First-principles data

| Crystal | Space group | Method | Total magnetic moment per atom [μ_B/atom] |
|---|---|---|---|
| Cu2RuO5 | C2/m | r²SCAN | 0.00 |
| ZnMn3O6 | P21/c | r²SCAN+U | 0.00 |
| Cs2CaCuCl6 | I4/mmm | r²SCAN+rVV10 | 0.00 |
| monoclinic Mg2NiNb2O8 | No. 15 | r²SCAN+U | 0.15 |
| orthorhombic Ti6VZn5 | No. 65 | r²SCAN | 0.00 |
| Mg2FeRh3 | P4/mmm | r²SCAN | 0.00 |
| EuGa2O4 | Ama2 | r²SCAN | 0.99 |
| CsMnInBr4 | P21/m | r²SCAN+U+rVV10 | 0.00 |
| orthorhombic MnAu3 | No. 59 | r²SCAN | 1.11 |
| monoclinic KBaMnCl5 | No. 15 | r²SCAN+U+rVV10 | 0.62 |
| orthorhombic V2MoSi6 | No. 21 | r²SCAN | 0.00 |
| triclinic TlPuGeS4 | No. 2 | r²SCAN+rVV10 | 0.71 |
| Ti3Ni3Ge2Si | P-62m | r²SCAN | 0.03 |
| rhombohedral CoPd2Sn4 | No. 166 | r²SCAN | 0.00 |
| orthorhombic Ti3Rh4Sn | No. 51 | r²SCAN | 0.00 |
| Tl3AgPu2Se6 | C2/m | r²SCAN+rVV10 | 0.00 |
| orthorhombic V5NiRh4 | No. 47 | r²SCAN | 0.00 |
| orthorhombic Ti2Ag | No. 63 | r²SCAN | 0.00 |
| orthorhombic Mn5Rh6Si | No. 71 | r²SCAN | 0.00 |
| EuY2Se3 | P-3m1 | r²SCAN+rVV10 | 1.17 |
| monoclinic FeBAs2O6 | No. 15 | r²SCAN+U+rVV10 | 0.00 |
| tetragonal Hf3VRu2 | No. 123 | r²SCAN | 0.00 |
| RbFeSeS | C2/m | r²SCAN+rVV10 | 0.00 |
| tetragonal Sc3ZrZn4 | No. 123 | r²SCAN | 0.05 |
| tetragonal Ba3Sr12In | No. 123 | r²SCAN | 0.00 |
| RuV5Te12 | C2/m | r²SCAN+rVV10 | 0.40 |
| tetragonal KNa2ThF8 | No. 119 | r²SCAN | 0.08 |
| trigonal ytterbium oxyselenide (Yb2O2Se) | No. 164 | r²SCAN | 0.36 |
| monoclinic Tl3Ce2PaS6 | No. 12 | r²SCAN+rVV10 | 0.33 |
| Na2BaCuV2O8 | C2/c | r²SCAN+U | 0.07 |
| monoclinic Cu2(HF)2(HF2)F2 | No. 15 | r²SCAN+U | 0.09 |
| hexagonal Ni3Ir | No. 194 | r²SCAN | 0.88 |